First-principles data

[DFT-r2SCAN] Pt (Fm-3m), Sb on Pt's site at the coherent twin boundary on (111) (remark: this method missed its lab check): Δγ per 1% of sites (dilute random solution estimate) = -3.4 mJ/m²
[PBE0-D3(BJ)//ωB97X-D3(BJ)] gas-phase dissociative ionization e⁻ + 1-C6H12 → CH3CH2CHCH2CHCH2 + H⁺ + 2 e⁻, parent molecule: 1-hexene: 0 K thermochemical limit for the reaction = 17.67 eV
[ωB97X-D3(BJ)] the gas-phase reaction Hf(CH3O)(MeCp)2(CH3) + cyclo[NHSiH2NHSiH2] → Hf(NHSiH2NHSiH2OCH3)(MeCp)2(CH3), second reactant: a molecular model of a silazane ring of two Si; surface modeled: silicon nitride (remark: a structure keeps a stray imaginary mode): Si–N interatomic distance for the bond undergoing reaction in the second reactant = 1.73 Å, MBO of the reacting Si–N bond in reactant 2 = 1.05, Hirshfeld atomic charge of Si at the reaction center in reactant 2 = 0.42 e
[r²SCAN+rVV10] Si(110) slab with H atoms on the remaining surface sites, band of the antisymmetric stretch of H bonded to two Si (one mode per cell) at the reacting site after the step SiH3* → SiH* + H2(g) (at two bonded surface atoms (Ge-SiH3 and Ge-H)), slab model with a cell area of 1.3 nm² (remark: the product may have lower forms): harmonic normal-mode frequency = 1607 cm-1, harmonic frequency ω of the deuterated analog (D for H) = 1137 cm-1